[r²SCAN] h-boron nitride, Mg atom occupying a B lattice site paired with a Mg atom occupying a B lattice site, at the measured lattice, charge 0 (remark: such values missed their lab check): initial-state ΔE_B(N 1s) w.r.t. perfect crystal (one atom at r = 3.5 Å from defect center, higher-valued of 2 site types at this r) = 1.04 eV, initial-state N 1s core-level shift ΔE_B with respect to the perfect crystal for the atom at 3.6 Å from the defect centre = 0.90 eV
[r²SCAN] wurtzite AlN in P63mc, Be on Al's site next to a vacancy of N, charge 0 (remark: such values missed their lab check): initial-state chemical shift of the N 1s binding energy with respect to the defect-free host, averaged over 3 atoms located 2.2 Å from the center of the defect = -0.16 eV, initial-state N 1s core-level shift ΔE_B with respect to the perfect crystal for the atom at 2.9 Å from the defect centre = 0.06 eV, initial-state chemical shift of the N 1s binding energy with respect to the defect-free host, averaged over 2 atoms located 3.3 Å from the center of the defect = 0.13 eV, initial-state chemical shift of the N 1s binding energy with respect to the defect-free host, averaged over 2 atoms located 3.8 Å from the center of the defect = 0.15 eV
[r²SCAN] wurtzite gallium mononitride in P6_3mc, interstitial Be paired with a Zn atom occupying a Ga lattice site, charge +1 (remark: such values missed their lab check): initial-state chemical shift of the N 1s binding energy with respect to the defect-free host, averaged over 2 atoms located 1.6 Å from the center of the defect = 0.70 eV, initial-state N 1s core-level shift ΔE_B with respect to the perfect crystal for the atom at 2.5 Å from the defect centre = 0.00 eV, initial-state N 1s core-level shift ΔE_B with respect to the perfect crystal for the atom at 2.7 Å from the defect centre = -0.06 eV, initial-state N 1s core-level shift ΔE_B with respect to the perfect crystal for the atom at 2.8 Å from the defect centre = 1.03 eV, initial-state N 1s core-level shift ΔE_B with respect to the perfect crystal for the atom at 3.0 Å from the defect centre = 0.41 eV